Computed values

Within DFT (PBEsol), Zn₃STe₂ (space group P3m1) (+1% uniaxial strain along [1-100], other dimensions held) (remark: doubtful: the gap is so narrow that the bands may be inverted) is found to have an average electron effective mass of 0.11 m0.
HgCd₂MgSe₄ (space group P3m1) was studied in PBEsol+D3, where its average electron effective mass equals 0.06 m0.
Within DFT (PBEsol), Ba3ZrTi2O9 (space group Amm2) (-0.5% biaxial strain in the (001) plane) is found to have an average electron effective mass of 0.62 m0.
NaCdI3 (space group R-3) (-1% biaxial strain in the (0001) plane) was studied in vdW-DF2, where its average electron effective mass equals 0.25 m0.
Within r²SCAN+D3(BJ), C₅H₅NO₃S (space group P2₁/c) (at 2 GPa) is found to have an average electron effective mass of 1.85 m0.
C₄H₁₀Se (space group P1) (+1.5% biaxial strain in the (010) plane, other dimensions held) was studied in rVV10 (remark: doubtful), where its average electron effective mass equals 0.92 m0.
C₄Br₂F₆Te (space group C2/c) (on the lattice of C4Cl2F6Te) was studied in HSE06+D3(BJ), where its average electron effective mass equals 3.50 m0.
Within DFT (PBEsol), ZnCd₂S₂Se (space group P3m1) (at 4.5 GPa) is found to have an average electron effective mass of 0.11 m0.
Within SCAN, TaTlF₈ (space group Amm2) is found to have an average electron effective mass of 0.48 m0.
Within DFT (LDA), C₆H₄BrNO (space group P2₁/c) (at 4 GPa) is found to have an average electron effective mass of 3.75 m0.
Within SG4, Cd2Zn5S5Se2 (space group R3m) is found to have an average electron effective mass of 0.13 m0.
Within r²SCAN+rVV10, SnZrCa₂O₆ (space group Pmm2) is found to have an average electron effective mass of 0.42 m0.
AlIn₆As₂P₅ (space group Cm) was studied in DFT (LDA), where its average electron effective mass equals 0.04 m0.
Within DFT (PBEsol), Hg₂Cd₃MgTe₆ (space group C2) is found to have an average electron effective mass of 0.04 m0.
Within DFT (LDA), GeC (space group P3m1) is found to have an average electron effective mass of 0.47 m0.
Within BEEF-vdW, GaInSSe (space group P6₃mc) is found to have an average electron effective mass of 0.18 m0.